Task: estimate the r²SCAN+SOC result for the (101) facet of Ti₃Sb (space group I4/mcm) (t_film = 7.0 Å).
Answer: density of states N(E) averaged over approximately EF ± 0.2 eV 1.077 states/eV per atom

Q: What does GGA-PBEsol give for chromium on the iridium site in L10 VIr (space group P4/mmm) (substitution level 1/16)?
A: The substitution energy is 1.52 eV.

Q: What does r2SCAN meta-GGA give for AuInSn (space group Cm)?
A: The density of states N(E) averaged over approximately EF ± 0.4 eV is 0.354 states/eV per atom.

Task: estimate the r2SCAN meta-GGA result for BeCdSe₂ (space group I4̄2d).
Answer: formation energy per atom -0.82 eV atom⁻¹

Task: estimate the GGA-PBEsol result for Bi substituting for Te (site 1 of 2) in CdZn5S4Te2 (space group P3m1) (1 in 8).
Answer: substitution energy 1.57 eV

Q: What does PBEsol+DMFT give for CsCl-type ZrCo (remark: not the ground state)?
A: The long-time d-shell moment in the paramagnet (maximum over sites) is 0.583 μ_B, the largest equal-time local magnetic moment of any d shell is 1.528 μ_B and the quasiparticle mass enhancement 1/Z is 1.860.

Q: What does r2SCAN meta-GGA give for a neutral cobalt vacancy in Y₃CoNi₂ (space group P4/mmm) (24-atom cell, chemical potentials of the pure elements) (remark: doubtful: it includes the strain energy of another functional's geometry)?
A: The formation energy is 0.59 eV.

Q: What does r2SCAN meta-GGA give for BaLaSiGe (space group Cmc2₁)?
A: The formation energy per atom is -0.73 eV atom⁻¹.

Q: What does GGA-PBEsol give for thallium on the indium site (next to 1 P and 3 S) in In₅P₃S₃ (space group Pm) (substitution level 1/15)?
A: The calculated largest spacing between adjacent energy levels near the Fermi level is 0.572 eV and the calculated gap between the highest occupied and lowest unoccupied levels is 0.572 eV.

Task: estimate the r2SCAN meta-GGA result for a neutral Ti-on-Ta antisite (site 1 of 3) in Ta3TiV2C6 (space group P3m1) (48-atom cell, from the pure elements).
Answer: formation energy -0.96 eV

Q: What does r2SCAN meta-GGA give for neutral boron in an interstitial position in Zr₃Pt₄Si₄ (space group Immm) (simulation box of 33 atoms)?
A: The max. displacement of host atoms is 0.396 Å.

Q: What does r2SCAN meta-GGA give for a neutral nitrogen vacancy (site 1 of 3) in Nb₄VN₅ (space group P6̄m2) (simulation box of 40 atoms)?
A: The density of states N(E) averaged over approximately EF ± 0.4 eV is 0.214 states/eV per atom.

Q: What does r2SCAN meta-GGA give for iodine on the selenium site (3-fold site) in CuBSe₂ (space group C2/m) (substitution level 1/16)?
A: The density of states N(E) averaged over approximately EF ± 0.4 eV is 0.253 states/eV per atom.

Q: What does r2SCAN meta-GGA give for the (10-10) surface of MgPdGa (space group P-62m) (21.3 Å film)?
A: The γ_surf is 1.12 J/m².

Q: What does r2SCAN meta-GGA give for zinc on the germanium site (site 1 of 3) in La₂Cu₄Ge₃As (space group P4mm) (substitution level 1/9)?
A: The a-axis lattice constant is 4.212 Å, the c lattice constant is 10.22 Å, the average distance from the impurity site to the 5 nearest atoms is 2.474 Å and the volumetric strain based on volume per atom is 0.017 %.

Q: What does HISS give for the (110) facet of Hf₂PdCu (space group P4/mmm) (t_film = 6.9 Å)?
A: The work function φ is 4.03 eV.